Crystal & Symmetry & Functional & Remark & Magnetization M [Bohr magnetons per atom] \\
\hline
MoSI & F-43m & rev-vdW-DF2 & - & 0.00 \\
YGaCl & P-3m1 & r2SCAN+rVV10 & - & 0.00 \\
CaIn2S4 & Imma & DFT (r2SCAN) & - & 0.00 \\
NdMnSiH & P4/nmm & DFT (r2SCAN) & 4f moments left out & 0.00 \\
Li2BaRh4Ge2 & P4/mmm & DFT (r2SCAN) & - & 0.00 \\
AgYF4 & P3 & DFT (r2SCAN) & - & 0.00 \\
LiCuMn3O12 & P1 & DFT-PBE & - & 0.06 \\
LiMg3Mn2H12 & R-3m & DFT (r2SCAN) & the magnetic order is undecided & 0.11 \\